First-principles data

Ca4PtAu3 [Pmm2] by r2SCAN meta-GGA => single-crystal elastic constant C11 69.6 GPa, single-crystal elastic constant C12 45.9 GPa, single-crystal elastic constant C13 35.8 GPa, single-crystal elastic constant C22 88.1 GPa, single-crystal elastic constant C23 49.7 GPa, single-crystal elastic constant C33 103 GPa
Ba4MnSb4 [P42/nmc] by r²SCAN+rVV10 => zz component of the Ba electric-field-gradient tensor in its principal axis system 3.68 ×10²¹ V/m², EFG asymmetry parameter η at the Ba site 0.07, absolute value of eQV_zz/h at the barium nucleus 21.0 MHz, highest nuclear quadrupole resonance frequency of barium 10.5 MHz, zz component of the Mn electric-field-gradient tensor in its principal axis system 1.56 ×10²¹ V/m², EFG asymmetry parameter η at the Mn site 0.00
PdBr4Cl [P-1] by r²SCAN+rVV10 => Br–Cl nearest-neighbor distance 2.22 Å, Pd–Br nearest-neighbor distance 2.46 Å
Zr3Ir2PtAl3 [P-62m] by r2SCAN meta-GGA => (ρλ)_max (worst transport axis) 49.9 ×10⁻¹⁶ Ω m²
SbNS2F6 [C2/m] by r²SCAN+rVV10 shifted to the HSE06 gap => static index of refraction (electronic only) 1.90, high-frequency dielectric constant 3.61, 589 nm refractive index 2.06, long-wavelength Δn 0.967, birefringence at 589 nm 1.290, direct optical absorption onset E_onset at 1 μm⁻¹ 3.45 eV
Gd2Cu2O2SeS [P4mm] by r2SCAN meta-GGA => hole eff. mass (ab plane) 0.72 m_0, effective mass of holes in the c direction 3.6 m_0
GdYO3 [Pnma] by r2SCAN meta-GGA => Néel temperature 3.3 K, molecular-field ordering temperature 5.1 K, Curie–Weiss temperature -5.4 K, bandwidth of the spin-wave dispersion 0.40 meV, max. magnon speed 0.16 km/s, lowest magnon velocity 0.08 km/s
MgRh4Si6 [I-42m] by r2SCAN meta-GGA => single-crystal elastic constant C11 290 GPa, single-crystal elastic constant C12 106 GPa, single-crystal elastic constant C13 99.3 GPa, single-crystal elastic constant C33 312 GPa, single-crystal elastic constant C44 86.4 GPa, single-crystal elastic constant C66 45.2 GPa